Compound; System; Functional; Remark; C_Q (e²qQ/h) of ¹⁷O [MHz]
a-InGaZnO4 cooled at a rate of 270 × 10¹² K/s; O atom (bonded to 1 In, 2 Ga and 1 Zn at 1.86 to 2.43 Å), no defects, quench #8; HSE06 on r2SCAN geometries; "such values missed their lab check; a learned potential made the glass"; 3.61